DFT results

r2SCAN gives the (102) surface of HfCuSi2 (P4/nmm) a work function of 4.50 eV.

r2SCAN+rVV10 predicts that Fm-3m ErAs(100) on I4/mcm CuAl2(110) has a work of separation of 1.50 J/m², a shortest distance across of 2.42 Å and a contact potential of -0.350 eV.